First-principles data

formula	space group	case	method	result
Cl6HfRu	P-31m	-	r²SCAN+rVV10	c33 89.71 GPa; c44 5.44 GPa; ν_VRH 0.267
CoIrNiSi6	P3m1	-	MACE-MPA-0 (machine-learned potential)	cell volume per atom 14.0 Å³ per atom
MgO7Si2Zn2	P-421m	-	DD-r²SCANH	theoretical energy gap 5.63 eV
CdMg7S6Se2	P3m1	-	DFT-r2SCAN	effective mass of electrons 0.33 m₀
Ir2TaW3	Cmmm	lattice parameters set to TaW3Cu2 values	optPBE-vdW	average DOS within approximately ±0.2 eV of the Fermi level 0.677 states/eV per atom
CrF6Na3	P-31c	-	DFT (LDA)	magnetization M 0.30 μB/atom
AgCs3K2Sb2	R-3m	(10-10) biaxial strain, ε = -1.2%	DFT-HSE06	theoretical energy gap 1.60 eV
Pb3S8Zn5	P3m1	-	DFT-r2SCAN	density 5.161 g/cm3; ⟨dNN⟩ 2.443 Å; unit-cell edge length a 3.892 Å; unit cell dimension c 29.55 Å; ⟨d⟩ from the Zn site to its 4 NNs 2.361 Å